LiZnPS4 (I-4); r²SCAN; highest thickness-shear piezoelectric coupling K² 1.2 %; maximum e31,f 0.22 C/m2; energy-harvesting figure of merit FOM_max 0.75 GPa
Mg2ZrSnO6 (R3); r²SCAN; highest thickness-shear piezoelectric coupling K² 1.2 %; maximum e31,f 0.65 C/m2; energy-harvesting figure of merit FOM_max 3.3 GPa
Zr2NiRuBi2 (I-42d); r²SCAN; highest thickness-shear piezoelectric coupling K² 3.2 %; maximum e31,f 0.87 C/m2; energy-harvesting figure of merit FOM_max 3.0 GPa
PtGeTe (P213); r²SCAN; highest thickness-shear piezoelectric coupling K² 0.1 %; maximum e31,f 0.14 C/m2; energy-harvesting figure of merit FOM_max 0.07 GPa
MgScO(BO3) (Pmc21); r²SCAN; highest thickness-shear piezoelectric coupling K² 0.9 %; maximum e31,f 0.42 C/m2; energy-harvesting figure of merit FOM_max 1.8 GPa
NaPt2Se3 (P63mc); r²SCAN; highest thickness-shear piezoelectric coupling K² 0.3 %; maximum e31,f 0.08 C/m2; energy-harvesting figure of merit FOM_max 0.05 GPa
LiFe2F6 (P42nm); r2SCAN+U and HSE06; highest thickness-shear piezoelectric coupling K² 0.4 %; maximum e31,f 0.20 C/m2; energy-harvesting figure of merit FOM_max 0.57 GPa
LaMgAuP2 (P3m1); r²SCAN; highest thickness-shear piezoelectric coupling K² 3.7 %; maximum e31,f 0.88 C/m2; energy-harvesting figure of merit FOM_max 3.8 GPa
Sr4Zr4O11 (Pm); r²SCAN; highest thickness-shear piezoelectric coupling K² 2.0 %; maximum e31,f 0.70 C/m2; energy-harvesting figure of merit FOM_max 1.1 GPa
ZrGeTeSe3 (Cmc21); r2SCAN+rVV10 and r2SCAN; highest thickness-shear piezoelectric coupling K² 1.0 %; maximum e31,f 0.27 C/m2; energy-harvesting figure of merit FOM_max 0.56 GPa
AgCrS2 (R3m); r2SCAN and PBEsol+U; highest thickness-shear piezoelectric coupling K² 1.8 %; maximum e31,f 0.51 C/m2; energy-harvesting figure of merit FOM_max 1.3 GPa
ZnAl4S7 (Pmn21); r2SCAN+rVV10 and r2SCAN; highest thickness-shear piezoelectric coupling K² 2.0 %; maximum e31,f 0.21 C/m2; energy-harvesting figure of merit FOM_max 0.84 GPa
ZnMnS2 (P3m1); r2SCAN and HSE06; highest thickness-shear piezoelectric coupling K² 1.1 %; maximum e31,f 0.22 C/m2; energy-harvesting figure of merit FOM_max 0.67 GPa
CePdBi (F-43m); r2SCAN+rVV10 and HSE06; highest thickness-shear piezoelectric coupling K² 0.4 %; maximum e31,f 0.20 C/m2; energy-harvesting figure of merit FOM_max 0.24 GPa
Ag2CdSiSe2S2 (Fmm2); r²SCAN; highest thickness-shear piezoelectric coupling K² 4.1 %; maximum e31,f 0.32 C/m2; energy-harvesting figure of merit FOM_max 1.2 GPa
GaPTeSe3 (P1); r2SCAN+rVV10 and r2SCAN; highest thickness-shear piezoelectric coupling K² 2.6 %; maximum e31,f 0.25 C/m2; energy-harvesting figure of merit FOM_max 0.67 GPa
LaInTe2 (Amm2); r2SCAN+rVV10 and r2SCAN; highest thickness-shear piezoelectric coupling K² 8.0 %; maximum e31,f 1.33 C/m2; energy-harvesting figure of merit FOM_max 4.6 GPa
CuInSnSe4 (I-4); r2SCAN+rVV10 and r2SCAN; highest thickness-shear piezoelectric coupling K² 2.0 %; maximum e31,f 0.27 C/m2; energy-harvesting figure of merit FOM_max 0.65 GPa
SrLaZnRuO6 (Pc); r2SCAN and HSE06; highest thickness-shear piezoelectric coupling K² 0.3 %; maximum e31,f 0.26 C/m2; energy-harvesting figure of merit FOM_max 0.32 GPa
YBiV2O8 (I-4m2); r²SCAN; highest thickness-shear piezoelectric coupling K² 0.3 %; maximum e31,f 0.52 C/m2; energy-harvesting figure of merit FOM_max 1.0 GPa
Nd4MnOSe6 (P63mc); r2SCAN and PBEsol+U; highest thickness-shear piezoelectric coupling K² 3.8 %; maximum e31,f 0.51 C/m2; energy-harvesting figure of merit FOM_max 1.2 GPa
Se2O2F2 (C2); r2SCAN+rVV10 and r2SCAN; highest thickness-shear piezoelectric coupling K² 36.2 %; maximum e31,f 1.24 C/m2; energy-harvesting figure of merit FOM_max 10.8 GPa
LiFeP2O7 (P21); r2SCAN+U and HSE06; highest thickness-shear piezoelectric coupling K² 1.6 %; maximum e31,f 0.29 C/m2; energy-harvesting figure of merit FOM_max 1.3 GPa
In2TeSe (P-6m2); r2SCAN+rVV10 and r2SCAN; highest thickness-shear piezoelectric coupling K² 0.0 %; maximum e31,f 0.02 C/m2; energy-harvesting figure of merit FOM_max 0 GPa
MgSe (R3m); r2SCAN+rVV10 and r2SCAN; highest thickness-shear piezoelectric coupling K² 5.5 %; maximum e31,f 0.36 C/m2; energy-harvesting figure of merit FOM_max 2.1 GPa
Ag5AuF8 (I-4); r²SCAN; highest thickness-shear piezoelectric coupling K² 5.3 %; maximum e31,f 0.37 C/m2; energy-harvesting figure of merit FOM_max 1.5 GPa
GeVMoO6 (Pc); r2SCAN+U and HSE06; highest thickness-shear piezoelectric coupling K² 2.7 %; maximum e31,f 0.64 C/m2; energy-harvesting figure of merit FOM_max 1.7 GPa
KNiIO6 (P312); r²SCAN; highest thickness-shear piezoelectric coupling K² 1.3 %; maximum e31,f 0.35 C/m2; energy-harvesting figure of merit FOM_max 1.4 GPa
SrCo(AsO4)(OH) (P212121); r2SCAN+U and HSE06; highest thickness-shear piezoelectric coupling K² 0.3 %; maximum e31,f 0.13 C/m2; energy-harvesting figure of merit FOM_max 0.21 GPa
Cd3BeO4 (Pmn21); r²SCAN; highest thickness-shear piezoelectric coupling K² 17.0 %; maximum e31,f 1.36 C/m2; energy-harvesting figure of merit FOM_max 17.8 GPa
AgCu3In4Te8 (P1); r2SCAN+rVV10 and r2SCAN; highest thickness-shear piezoelectric coupling K² 0.1 %; maximum e31,f 0.05 C/m2; energy-harvesting figure of merit FOM_max 0.02 GPa
AgCuAl2Te4 (I-4); r2SCAN+rVV10 and r2SCAN; highest thickness-shear piezoelectric coupling K² 0.1 %; maximum e31,f 0.05 C/m2; energy-harvesting figure of merit FOM_max 0 GPa